Q: What does ωB97M-V/SMD//B3LYP-D4 give for the intermediate in the aqueous cleavage of the Ge-H bond of GeH2(GeH3)-H (a cluster model of germanium) by OH⁻ with N(CH3)4⁺ (3 further explicit waters, etchant at 1 mol/L, its parts already together, direct path with no adduct; at this point: with the bond broken and a new group on the center)?
A: The IAO atomic charge at the Ge centre is 0.68 e, the IAO charge on the leaving H is -0.60 e and the bond order (Wiberg) of the new Ge–O linkage is 0.75.

Q: What does r²SCAN on r²SCAN+rVV10 geometries give for a surface W atom (bonded to H and 10 W; level with the adsorbate-free surface's top heavy atom) beside intact adsorbed ZnEt2 on pristine tungsten (110) substrate (coverage 0.88 per nm²) (remark: at best metastable, as a reacted form is lower)?
A: The ground-state partial charge on W from Bader analysis is 0.03 e and the Q_Bader of W (final state, incl. core-hole charge) is -0.54 e.

Task: estimate the HISS + one-dimensional multiphonon theory with HSE06 coupling result for Au replacing Zr in m-zirconium(IV) oxide (net spin 0 μB at charge -1 and 1 μB at charge -2) (remark: depends on where the coupling is taken; such values missed their lab check badly, and real capture can be far faster).
Answer: electron capture cross-section σ_n at 300 K via direct multiphonon emission, defect charge q = -1 before capture 4.7e-19 cm²

Q: What does r²SCAN+rVV10 give for a Pca2_1 ZrO2 (001) slab in vacuum (6 cation layers) (polar axis c, 1×2 cell, with 2 × (OH⁻ added on the positive face and H⁺ added on the negative face), doped with 2 Gd for Zr and 1 O vacancy per 53 Å² cell, dopants in the outermost cation layer at the polarization's negative face) (remark: this method missed its lab check; includes a lasting rearrangement of the host; the doped film is only metastable with the dopants in the middle; includes a rearrangement of a face with the dopants in the middle)?
A: The segregation energy relative to the film center (negative if favorable) is -0.301 eV per Gd.

Task: estimate the DFT (PBEsol) result for the band of the antisymmetric Si-O stretch of O bonded to two Si (one mode per cell) at the reacting site after the step O-H* + SiMe3(OEt) → O-SiMe2(OEt)* + CH4 on amorphous SiO2 with a surface OH density of 4.1 nm⁻² (1.5 nm² cell) (remark: one small patch, and a learned potential made the glass; the product may have lower forms).
Answer: average bond length for the stretching mode 1.629 Å

Task: estimate the PBEsol on HSE06 geometries result for Be on Ga's site next to Ca on Ga's site in β-Ga2O3 (C2/m) (charge -1, spin 1/2, on the Ga site with 4 O at a mean 1.84 Å and the Ga site with 6 O at a mean 2.00 Å, about C1 symmetry, nucleus: Ga with 4 O at 1.84 to 1.87 Å, 2.92 Å from the atom with the most spin) (remark: the isotropic part lacks core polarization).
Answer: ⁶⁹Ga isotropic hyperfine coupling -24.5 MHz and ⁶⁹Ga anisotropic hyperfine parameter b (A∥ = a + 2b) 0.70 MHz

Q: What does PBEsol on r²SCAN geometries give for Sc replacing Ta in tantalum(IV) carbide (TaC) (No. 225) (remark: not checked against measurements)?
A: The defect formation energy of dissolved Sc, chemical potentials fixed by bulk Sc and bulk Ta is -0.97 eV.

Task: estimate the r2SCAN meta-GGA result for Mn on Ti's site in Ti2CN (I41/amd) (an ordered alloy) (remark: not checked against measurements).
Answer: defect formation energy of dissolved Mn, chemical potentials fixed by bulk Mn and bulk Ti 3.11 eV